Relaxed structures from a DFT study of a neutral Te atom on Si's site in clean Si(001)-2×1, strained by −1.5% in its plane

They can include metastable forms and reference structures, such as a clean host or a free molecule. Learned potentials proposed many of the starting structures, and made any amorphous part.

A slab (H32Si223Te), relaxed in r2SCAN+rVV10 with the first 64 atoms held:
256
Lattice="15.1441 0 0 0 15.1441 0 0 0 32.5" pbc="T T F"
H 1.122 1.893 6
H 2.664 1.893 6
H 4.908 1.893 6
H 6.45 1.893 6
H 8.694 1.893 6
H 10.236 1.893 6
H 12.48 1.893 6
H 14.022 1.893 6
H 1.122 5.679 6
H 2.664 5.679 6
H 4.908 5.679 6
H 6.45 5.679 6
H 8.694 5.679 6
H 10.236 5.679 6
H 12.48 5.679 6
H 14.022 5.679 6
H 1.122 9.465 6
H 2.664 9.465 6
H 4.908 9.465 6
H 6.45 9.465 6
H 8.694 9.465 6
H 10.236 9.465 6
H 12.48 9.465 6
H 14.022 9.465 6
H 1.122 13.251 6
H 2.664 13.251 6
H 4.908 13.251 6
H 6.45 13.251 6
H 8.694 13.251 6
H 10.236 13.251 6
H 12.48 13.251 6
H 14.022 13.251 6
Si 0 1.893 6.98
Si 3.786 1.893 6.98
Si 7.572 1.893 6.98
Si 11.358 1.893 6.98
Si 0 5.679 6.98
Si 3.786 5.679 6.98
Si 7.572 5.679 6.98
Si 11.358 5.679 6.98
Si 0 9.465 6.98
Si 3.786 9.465 6.98
Si 7.572 9.465 6.98
Si 11.358 9.465 6.98
Si 0 13.251 6.98
Si 3.786 13.251 6.98
Si 7.572 13.251 6.98
Si 11.358 13.251 6.98
Si 0 0 8.354
Si 3.786 0 8.354
Si 7.572 0 8.354
Si 11.358 0 8.354
Si 0 3.786 8.354
Si 3.786 3.786 8.354
Si 7.572 3.786 8.354
Si 11.358 3.786 8.354
Si 0 7.572 8.354
Si 3.786 7.572 8.354
Si 7.572 7.572 8.354
Si 11.358 7.572 8.354
Si 0 11.358 8.354
Si 3.786 11.358 8.354
Si 7.572 11.358 8.354
Si 11.358 11.358 8.354
Si 1.893 0 9.722
Si 5.679 0 9.73
Si 9.465 0 9.722
Si 13.251 0 9.73
Si 1.893 3.786 9.722
Si 5.679 3.786 9.73
Si 9.465 3.786 9.722
Si 13.251 3.786 9.73
Si 1.893 7.572 9.722
Si 5.679 7.572 9.73
Si 9.465 7.572 9.722
Si 13.251 7.572 9.73
Si 1.893 11.358 9.722
Si 5.679 11.358 9.73
Si 9.465 11.358 9.722
Si 13.251 11.358 9.73
Si 1.892 1.893 11.092
Si 5.679 1.893 11.106
Si 9.466 1.893 11.092
Si 13.251 1.893 11.107
Si 1.892 5.679 11.093
Si 5.679 5.679 11.106
Si 9.466 5.679 11.092
Si 13.251 5.679 11.106
Si 1.892 9.465 11.092
Si 5.679 9.465 11.106
Si 9.466 9.465 11.092
Si 13.251 9.465 11.107
Si 1.893 13.251 11.093
Si 5.679 13.251 11.107
Si 9.466 13.251 11.093
Si 13.251 13.251 11.105
Si 0.008 1.892 12.474
Si 3.777 1.892 12.472
Si 7.581 1.892 12.472
Si 11.35 1.893 12.474
Si 0.008 5.679 12.474
Si 3.777 5.68 12.473
Si 7.581 5.679 12.473
Si 11.351 5.679 12.474
Si 0.008 9.465 12.474
Si 3.777 9.466 12.472
Si 7.581 9.466 12.472
Si 11.351 9.466 12.474
Si 0.007 13.251 12.473
Si 3.778 13.251 12.473
Si 7.58 13.251 12.473
Si 11.351 13.251 12.473
Si 0.011 -0.001 13.848
Si 3.773 0 13.848
Si 7.588 0 13.848
Si 11.348 -0.001 13.848
Si 0.008 3.785 13.848
Si 3.766 3.786 13.845
Si 7.584 3.785 13.846
Si 11.344 3.786 13.849
Si 0.014 7.572 13.849
Si 3.774 7.573 13.846
Si 7.592 7.572 13.845
Si 11.35 7.573 13.848
Si 0.011 11.359 13.848
Si 3.77 11.358 13.848
Si 7.585 11.358 13.848
Si 11.347 11.359 13.848
Si 13.251 -0.001 15.199
Si 1.887 3.784 15.249
Si 5.674 3.782 15.189
Si 9.462 3.784 15.249
Si 13.248 3.785 15.199
Si 1.896 7.574 15.249
Si 5.684 7.576 15.189
Si 9.471 7.574 15.249
Si 13.254 7.573 15.199
Si 1.89 11.36 15.249
Si 5.677 11.36 15.194
Si 9.466 11.363 15.246
Si 13.251 11.36 15.199
Si 1.892 15.14 15.246
Si 5.681 15.142 15.194
Si 9.469 15.142 15.249
Si 5.679 5.679 16.545
Si 1.877 1.888 16.63
Si 5.672 1.892 16.557
Si 9.47 1.891 16.634
Si 13.244 1.891 16.563
Si 1.883 5.679 16.632
Si 9.475 5.679 16.632
Si 13.251 5.679 16.561
Si 1.888 9.467 16.634
Si 5.686 9.466 16.557
Si 9.482 9.47 16.63
Si 13.258 9.467 16.563
Si 1.891 13.251 16.637
Si 5.679 13.251 16.56
Si 9.467 13.252 16.637
Si 13.251 13.251 16.565
Si 3.811 1.874 17.96
Si 7.531 1.876 17.961
Si 11.393 1.897 17.983
Si 15.095 1.885 17.977
Si 3.827 5.68 17.954
Si 7.531 5.679 17.954
Si 11.4 5.677 17.979
Si 15.102 5.681 17.978
Si 3.827 9.482 17.961
Si 7.547 9.485 17.96
Si 11.407 9.473 17.977
Si 15.109 9.461 17.983
Si 3.825 13.252 17.97
Si 7.533 13.25 17.97
Si 11.396 13.251 17.977
Si 15.106 13.251 17.977
Si 3.804 3.782 19.318
Si 7.563 3.782 19.321
Si 15.078 3.782 19.341
Si 3.795 7.577 19.32
Si 7.555 7.576 19.317
Si 11.424 7.576 19.341
Si 11.4 0 19.351
Si 11.428 3.79 19.363
Si 15.074 7.568 19.363
Si 3.864 11.364 19.351
Si 7.543 11.364 19.354
Si 11.431 11.364 19.358
Si 15.102 11.358 19.351
Si 3.815 15.138 19.354
Si 7.494 15.139 19.351
Si 15.071 15.139 19.359
Si 1.871 0.001 20.627
Si 1.878 3.772 20.606
Si 9.479 3.781 20.632
Si 1.879 7.577 20.631
Si 9.48 7.586 20.606
Si 1.915 11.362 20.602
Si 9.487 11.357 20.627
Si 9.443 15.141 20.603
Si 5.685 3.611 20.717
Si 5.673 7.748 20.717
Si 13.229 -0.001 20.841
Si 5.708 11.368 20.833
Si 13.273 11.359 20.84
Si 5.65 15.134 20.833
Si 13.265 3.79 20.854
Si 13.237 7.568 20.854
Si 1.815 5.665 21.94
Si 9.542 5.693 21.94
Si 1.867 1.895 21.967
Si 9.462 1.879 21.962
Si 1.895 9.479 21.961
Si 9.491 9.463 21.967
Si 1.897 13.243 21.968
Si 9.46 13.259 21.968
Si 5.658 1.858 22.293
Si 13.269 1.888 22.256
Te 5.679 5.679 22.345
Si 13.251 5.679 22.281
Si 5.699 9.5 22.293
Si 13.233 9.47 22.256
Si 5.679 13.251 22.262
Si 13.251 13.251 22.256
Si 0.121 1.844 23.516
Si 7.686 1.801 23.516
Si 3.64 2.009 23.519
Si 11.264 1.972 23.497
Si 11.257 5.613 23.536
Si 0.101 5.743 23.536
Si 7.718 9.349 23.519
Si 0.093 9.386 23.496
Si 11.237 9.514 23.516
Si 3.672 9.557 23.516
Si 3.686 13.116 23.524
Si 11.256 13.135 23.522
Si 0.102 13.367 23.522
Si 7.672 13.385 23.524
Si 3.37 5.455 23.688
Si 7.987 5.902 23.687
Si 8.569 11.377 24.242
Si 2.79 15.124 24.242
Si 8.626 3.767 24.319
Si 2.73 7.59 24.318
Si 1.007 11.372 24.257
Si 10.351 15.131 24.258
Si 0.825 3.79 24.605
Si 10.533 7.567 24.602
Si 0.588 0.024 24.97
Si 8.138 0.02 25.027
Si 10.837 3.764 24.972
Si 0.52 7.593 24.971
Si 3.22 11.338 25.027
Si 10.771 11.334 24.97
Si 3.168 3.67 25.183
Si 8.192 7.687 25.182

A slab (H32Si223Te), relaxed in r2SCAN+rVV10 with the first 64 atoms held:
256
Lattice="15.1441 0 0 0 15.1441 0 0 0 32.5" pbc="T T F"
H 1.122 1.893 6
H 2.664 1.893 6
H 4.908 1.893 6
H 6.45 1.893 6
H 8.694 1.893 6
H 10.236 1.893 6
H 12.48 1.893 6
H 14.022 1.893 6
H 1.122 5.679 6
H 2.664 5.679 6
H 4.908 5.679 6
H 6.45 5.679 6
H 8.694 5.679 6
H 10.236 5.679 6
H 12.48 5.679 6
H 14.022 5.679 6
H 1.122 9.465 6
H 2.664 9.465 6
H 4.908 9.465 6
H 6.45 9.465 6
H 8.694 9.465 6
H 10.236 9.465 6
H 12.48 9.465 6
H 14.022 9.465 6
H 1.122 13.251 6
H 2.664 13.251 6
H 4.908 13.251 6
H 6.45 13.251 6
H 8.694 13.251 6
H 10.236 13.251 6
H 12.48 13.251 6
H 14.022 13.251 6
Si 0 1.893 6.98
Si 3.786 1.893 6.98
Si 7.572 1.893 6.98
Si 11.358 1.893 6.98
Si 0 5.679 6.98
Si 3.786 5.679 6.98
Si 7.572 5.679 6.98
Si 11.358 5.679 6.98
Si 0 9.465 6.98
Si 3.786 9.465 6.98
Si 7.572 9.465 6.98
Si 11.358 9.465 6.98
Si 0 13.251 6.98
Si 3.786 13.251 6.98
Si 7.572 13.251 6.98
Si 11.358 13.251 6.98
Si 0 0 8.354
Si 3.786 0 8.354
Si 7.572 0 8.354
Si 11.358 0 8.354
Si 0 3.786 8.354
Si 3.786 3.786 8.354
Si 7.572 3.786 8.354
Si 11.358 3.786 8.354
Si 0 7.572 8.354
Si 3.786 7.572 8.354
Si 7.572 7.572 8.354
Si 11.358 7.572 8.354
Si 0 11.358 8.354
Si 3.786 11.358 8.354
Si 7.572 11.358 8.354
Si 11.358 11.358 8.354
Si 1.893 0 9.723
Si 5.679 0 9.729
Si 9.465 0 9.722
Si 13.251 0 9.729
Si 1.893 3.786 9.723
Si 5.679 3.786 9.729
Si 9.465 3.786 9.723
Si 13.251 3.786 9.73
Si 1.893 7.572 9.723
Si 5.679 7.572 9.729
Si 9.465 7.572 9.723
Si 13.251 7.572 9.73
Si 1.893 11.358 9.722
Si 5.679 11.358 9.729
Si 9.465 11.358 9.723
Si 13.251 11.358 9.729
Si 1.893 1.893 11.093
Si 5.679 1.893 11.106
Si 9.466 1.892 11.093
Si 13.251 1.893 11.107
Si 1.892 5.679 11.093
Si 5.679 5.679 11.106
Si 9.466 5.679 11.093
Si 13.251 5.679 11.106
Si 1.892 9.466 11.093
Si 5.679 9.465 11.106
Si 9.465 9.465 11.093
Si 13.251 9.465 11.107
Si 1.893 13.251 11.093
Si 5.679 13.251 11.106
Si 9.465 13.251 11.093
Si 13.251 13.251 11.104
Si 0.008 1.892 12.475
Si 3.778 1.892 12.473
Si 7.58 1.891 12.473
Si 11.351 1.892 12.474
Si 0.007 5.679 12.474
Si 3.778 5.679 12.473
Si 7.58 5.679 12.473
Si 11.351 5.679 12.474
Si 0.007 9.466 12.474
Si 3.778 9.467 12.473
Si 7.58 9.467 12.473
Si 11.35 9.466 12.474
Si 0.007 13.251 12.472
Si 3.779 13.251 12.473
Si 7.579 13.251 12.473
Si 11.351 13.251 12.472
Si 3.772 0 13.849
Si 7.583 -0.001 13.848
Si 0.014 3.786 13.848
Si 3.775 3.786 13.846
Si 7.59 3.785 13.846
Si 11.35 3.785 13.847
Si 0.008 7.573 13.847
Si 3.768 7.573 13.846
Si 7.583 7.573 13.846
Si 11.344 7.572 13.848
Si 0.011 11.36 13.848
Si 3.775 11.359 13.848
Si 7.586 11.359 13.849
Si 11.347 11.36 13.847
Si 0.011 15.142 13.847
Si 11.347 15.142 13.848
Si 1.896 3.785 15.247
Si 5.683 3.781 15.192
Si 9.47 3.783 15.247
Si 13.254 3.784 15.199
Si 1.888 7.575 15.247
Si 5.675 7.577 15.192
Si 9.462 7.574 15.247
Si 13.248 7.574 15.199
Si 1.894 11.364 15.246
Si 5.681 11.362 15.198
Si 9.467 11.362 15.247
Si 13.251 11.361 15.199
Si 1.891 15.141 15.247
Si 5.677 15.141 15.198
Si 9.464 15.138 15.246
Si 13.252 15.141 15.199
Si 5.679 5.679 16.547
Si 1.889 1.891 16.63
Si 5.682 1.892 16.561
Si 9.479 1.887 16.627
Si 13.258 1.89 16.562
Si 1.885 5.68 16.63
Si 9.474 5.678 16.63
Si 13.251 5.679 16.56
Si 1.88 9.471 16.627
Si 5.676 9.466 16.561
Si 9.469 9.468 16.63
Si 13.244 9.468 16.562
Si 1.893 13.252 16.638
Si 5.679 13.251 16.568
Si 9.465 13.25 16.638
Si 13.251 13.251 16.566
Si 3.822 1.875 17.965
Si 7.546 1.87 17.96
Si 11.404 1.883 17.971
Si 15.111 1.892 17.978
Si 3.825 5.681 17.955
Si 7.533 5.678 17.955
Si 11.398 5.682 17.974
Si 15.104 5.676 17.974
Si 3.812 9.488 17.96
Si 7.536 9.483 17.964
Si 11.391 9.466 17.978
Si 15.098 9.475 17.971
Si 7.535 13.249 17.978
Si 3.823 13.254 17.978
Si 11.394 13.252 17.976
Si 15.108 13.25 17.976
Si 3.79 3.784 19.321
Si 7.557 3.779 19.319
Si 11.421 3.781 19.332
Si 3.802 7.579 19.32
Si 7.568 7.574 19.321
Si 15.081 7.577 19.332
Si 11.394 11.36 19.35
Si 15.108 15.142 19.35
Si 15.078 3.786 19.356
Si 11.425 7.572 19.355
Si 3.816 11.363 19.357
Si 7.501 11.36 19.363
Si 15.07 11.362 19.358
Si 3.856 15.142 19.363
Si 7.542 15.139 19.357
Si 11.432 15.14 19.357
Si 1.875 3.773 20.636
Si 9.485 3.768 20.61
Si 1.873 7.59 20.61
Si 9.483 7.586 20.636
Si 1.87 11.365 20.628
Si 9.449 11.362 20.623
Si 1.909 15.14 20.624
Si 9.488 15.138 20.628
Si 5.67 3.605 20.714
Si 5.688 7.753 20.715
Si 13.235 3.784 20.838
Si 13.267 7.574 20.838
Si 5.65 11.369 20.838
Si 13.223 11.364 20.835
Si 5.708 15.133 20.838
Si 13.279 15.138 20.834
Si 1.829 5.694 21.935
Si 9.528 5.665 21.934
Si 1.891 1.881 21.977
Si 9.482 1.89 21.964
Si 1.875 9.468 21.964
Si 9.467 9.478 21.978
Si 9.465 13.249 21.98
Si 1.893 13.254 21.981
Si 13.253 1.887 22.242
Si 13.251 5.679 22.247
Si 13.249 9.471 22.242
Si 5.689 1.859 22.296
Te 5.679 5.679 22.337
Si 5.668 9.499 22.296
Si 5.679 13.251 22.268
Si 13.251 13.251 22.253
Si 3.67 1.789 23.521
Si 11.265 1.781 23.502
Si 0.095 1.983 23.507
Si 7.712 1.997 23.511
Si 0.082 5.578 23.523
Si 11.274 5.779 23.522
Si 3.645 9.362 23.511
Si 11.263 9.373 23.508
Si 0.094 9.575 23.501
Si 7.687 9.571 23.522
Si 0.097 13.141 23.517
Si 7.673 13.124 23.52
Si 3.685 13.379 23.521
Si 11.26 13.36 23.516
Si 7.97 5.498 23.666
Si 3.386 5.863 23.667
Si 2.752 3.748 24.342
Si 10.427 3.776 24.316
Si 0.929 7.581 24.319
Si 8.604 7.612 24.343
Si 2.795 11.381 24.253
Si 10.377 11.365 24.268
Si 0.979 15.136 24.27
Si 8.563 15.123 24.253
Si 3.193 0.009 25.019
Si 10.77 0.004 24.992
Si 0.53 3.768 25.002
Si 10.826 7.589 25.003
Si 0.588 11.352 24.992
Si 8.164 11.351 25.02
Si 8.215 3.684 25.13
Si 3.143 7.677 25.132

A slab (H32Si223Te), relaxed in r2SCAN+rVV10 with the first 64 atoms held:
256
Lattice="15.1441 0 0 0 15.1441 0 0 0 32.5" pbc="T T F"
H 1.122 1.893 6
H 2.664 1.893 6
H 4.908 1.893 6
H 6.45 1.893 6
H 8.694 1.893 6
H 10.236 1.893 6
H 12.48 1.893 6
H 14.022 1.893 6
H 1.122 5.679 6
H 2.664 5.679 6
H 4.908 5.679 6
H 6.45 5.679 6
H 8.694 5.679 6
H 10.236 5.679 6
H 12.48 5.679 6
H 14.022 5.679 6
H 1.122 9.465 6
H 2.664 9.465 6
H 4.908 9.465 6
H 6.45 9.465 6
H 8.694 9.465 6
H 10.236 9.465 6
H 12.48 9.465 6
H 14.022 9.465 6
H 1.122 13.251 6
H 2.664 13.251 6
H 4.908 13.251 6
H 6.45 13.251 6
H 8.694 13.251 6
H 10.236 13.251 6
H 12.48 13.251 6
H 14.022 13.251 6
Si 0 1.893 6.98
Si 3.786 1.893 6.98
Si 7.572 1.893 6.98
Si 11.358 1.893 6.98
Si 0 5.679 6.98
Si 3.786 5.679 6.98
Si 7.572 5.679 6.98
Si 11.358 5.679 6.98
Si 0 9.465 6.98
Si 3.786 9.465 6.98
Si 7.572 9.465 6.98
Si 11.358 9.465 6.98
Si 0 13.251 6.98
Si 3.786 13.251 6.98
Si 7.572 13.251 6.98
Si 11.358 13.251 6.98
Si 0 0 8.354
Si 3.786 0 8.354
Si 7.572 0 8.354
Si 11.358 0 8.354
Si 0 3.786 8.354
Si 3.786 3.786 8.354
Si 7.572 3.786 8.354
Si 11.358 3.786 8.354
Si 0 7.572 8.354
Si 3.786 7.572 8.354
Si 7.572 7.572 8.354
Si 11.358 7.572 8.354
Si 0 11.358 8.354
Si 3.786 11.358 8.354
Si 7.572 11.358 8.354
Si 11.358 11.358 8.354
Si 1.893 0 9.722
Si 5.679 0 9.73
Si 9.465 0 9.722
Si 13.251 0 9.73
Si 1.893 3.786 9.722
Si 5.679 3.786 9.73
Si 9.465 3.786 9.722
Si 13.251 3.786 9.73
Si 1.893 7.572 9.722
Si 5.679 7.572 9.73
Si 9.465 7.572 9.722
Si 13.251 7.572 9.73
Si 1.893 11.358 9.722
Si 5.679 11.358 9.73
Si 9.465 11.358 9.722
Si 13.251 11.358 9.73
Si 1.892 1.893 11.092
Si 5.679 1.893 11.106
Si 9.466 1.893 11.092
Si 13.251 1.893 11.107
Si 1.892 5.679 11.093
Si 5.679 5.679 11.106
Si 9.466 5.679 11.093
Si 13.251 5.679 11.107
Si 1.892 9.465 11.092
Si 5.679 9.465 11.106
Si 9.466 9.465 11.092
Si 13.251 9.465 11.107
Si 1.893 13.251 11.093
Si 5.679 13.251 11.107
Si 9.465 13.251 11.093
Si 13.251 13.251 11.105
Si 0.008 1.892 12.474
Si 3.778 1.892 12.472
Si 7.581 1.891 12.472
Si 11.351 1.893 12.474
Si 0.008 5.679 12.474
Si 3.777 5.679 12.473
Si 7.581 5.679 12.473
Si 11.35 5.679 12.474
Si 0.008 9.465 12.474
Si 3.777 9.467 12.472
Si 7.58 9.466 12.472
Si 11.35 9.466 12.474
Si 0.007 13.251 12.473
Si 3.778 13.252 12.473
Si 7.58 13.25 12.473
Si 11.351 13.252 12.473
Si 3.771 0.001 13.848
Si 7.585 -0.001 13.847
Si 11.347 -0.001 13.848
Si 0.015 3.785 13.849
Si 3.774 3.785 13.846
Si 7.591 3.785 13.845
Si 11.35 3.786 13.848
Si 0.008 7.572 13.848
Si 3.767 7.573 13.845
Si 7.584 7.573 13.846
Si 11.343 7.573 13.849
Si 0.011 11.359 13.848
Si 3.773 11.359 13.848
Si 7.587 11.357 13.848
Si 11.347 11.36 13.848
Si 0.011 15.143 13.848
Si 13.252 -0.001 15.198
Si 1.897 3.784 15.249
Si 5.684 3.782 15.19
Si 9.47 3.784 15.249
Si 13.254 3.785 15.199
Si 1.888 7.574 15.249
Si 5.674 7.577 15.19
Si 9.461 7.574 15.249
Si 13.248 7.573 15.199
Si 1.893 11.363 15.246
Si 5.68 11.36 15.194
Si 9.468 11.36 15.249
Si 13.251 11.359 15.198
Si 1.891 15.142 15.249
Si 5.678 15.142 15.194
Si 9.465 15.139 15.246
Si 5.679 5.679 16.545
Si 1.89 1.891 16.634
Si 5.685 1.892 16.558
Si 9.48 1.888 16.63
Si 13.259 1.891 16.563
Si 1.885 5.679 16.632
Si 9.473 5.679 16.632
Si 13.251 5.679 16.56
Si 1.878 9.47 16.63
Si 5.672 9.466 16.558
Si 9.468 9.467 16.634
Si 13.244 9.467 16.563
Si 1.892 13.252 16.637
Si 5.679 13.251 16.561
Si 9.466 13.25 16.637
Si 13.251 13.251 16.564
Si 3.828 1.875 17.964
Si 7.546 1.873 17.962
Si 11.406 1.885 17.975
Si 15.111 1.898 17.982
Si 3.828 5.678 17.956
Si 7.53 5.68 17.956
Si 11.399 5.68 17.976
Si 15.103 5.678 17.977
Si 3.812 9.485 17.962
Si 7.53 9.483 17.964
Si 11.392 9.46 17.981
Si 15.096 9.474 17.975
Si 3.826 13.25 17.972
Si 7.532 13.252 17.972
Si 11.395 13.25 17.974
Si 15.107 13.252 17.975
Si 15.104 0.001 19.349
Si 3.798 3.781 19.323
Si 7.554 3.782 19.319
Si 11.423 3.782 19.339
Si 3.804 7.576 19.32
Si 7.56 7.577 19.323
Si 15.08 7.576 19.34
Si 11.398 11.357 19.348
Si 15.076 3.792 19.362
Si 11.427 7.566 19.361
Si 3.817 11.365 19.357
Si 7.493 11.365 19.354
Si 15.072 11.364 19.355
Si 3.864 15.137 19.355
Si 7.541 15.137 19.356
Si 11.431 15.138 19.355
Si 9.486 0 20.625
Si 1.88 3.783 20.631
Si 9.48 3.772 20.607
Si 1.878 7.586 20.608
Si 9.478 7.575 20.63
Si 1.872 11.358 20.626
Si 9.443 11.363 20.605
Si 1.915 15.14 20.606
Si 5.675 3.609 20.721
Si 5.684 7.748 20.722
Si 13.274 0.001 20.834
Si 13.265 7.566 20.85
Si 5.65 11.369 20.839
Si 13.228 11.358 20.834
Si 5.708 15.133 20.839
Si 13.236 3.792 20.85
Si 1.815 5.693 21.942
Si 9.543 5.665 21.942
Si 1.893 1.882 21.961
Si 9.491 1.893 21.965
Si 1.866 9.465 21.966
Si 9.465 9.476 21.96
Si 9.463 13.245 21.97
Si 1.895 13.258 21.971
Si 13.233 1.889 22.249
Si 13.269 9.469 22.247
Si 13.251 13.252 22.246
Si 5.7 1.855 22.299
Te 5.679 5.678 22.35
Si 13.25 5.679 22.279
Si 5.658 9.502 22.3
Si 5.679 13.251 22.275
Si 3.667 1.804 23.519
Si 11.239 1.844 23.511
Si 0.09 1.973 23.491
Si 7.723 1.999 23.521
Si 0.098 5.61 23.536
Si 11.258 5.747 23.536
Si 3.634 9.358 23.523
Si 11.268 9.385 23.49
Si 0.117 9.513 23.51
Si 7.691 9.555 23.52
Si 0.094 13.129 23.518
Si 7.679 13.117 23.531
Si 3.679 13.385 23.531
Si 11.263 13.375 23.518
Si 7.99 5.449 23.692
Si 3.367 5.91 23.692
Si 2.764 11.382 24.243
Si 8.594 15.12 24.243
Si 2.728 3.773 24.32
Si 8.631 7.586 24.32
Si 10.374 11.375 24.258
Si 0.984 15.127 24.259
Si 10.535 3.792 24.599
Si 0.821 7.566 24.597
Si 3.195 0.022 25.023
Si 10.796 0.028 24.978
Si 0.517 3.761 24.971
Si 10.842 7.597 24.971
Si 0.563 11.331 24.975
Si 8.164 11.336 25.024
Si 8.197 3.663 25.183
Si 3.158 7.695 25.185
